Simulation summary

isolated slab with 6 metal-atom layers built from bulk ferroelectric Pca21 HfO2 in the (001) orientation, bulk polarization along c, both surfaces with 2 HF adsorbed apiece per 26 Å² cell, surface polarity assigned as cleaved by one-shot HSE06 on r2SCAN+rVV10 orbitals and geometries (remark: not checked against measurements; the film left that phase as it relaxed, and what it became depends on the search; sensitive to the arrangement of H; the k-mesh can miss a band edge) -> EA (positive polar face) 1.24 eV
isolated slab with 4 metal-atom layers built from bulk ferroelectric Pca21 Hf0.5Zr0.5O2 in the (111) orientation, polar along c, Hf and Zr ordered in alternate layers, positive face with 4 adsorbed H2O minus 1 H⁺, negative face with 4 adsorbed H2O plus 1 H⁺, all per 45 Å² by one-shot HSE06 on r2SCAN+rVV10 orbitals and geometries (remark: not checked against measurements; some molecules are loosely bound and turn easily; sensitive to the arrangement of H; the k-mesh can miss a band edge) -> electron affinity of the P+ face measured from the bulk E_C 1.24 eV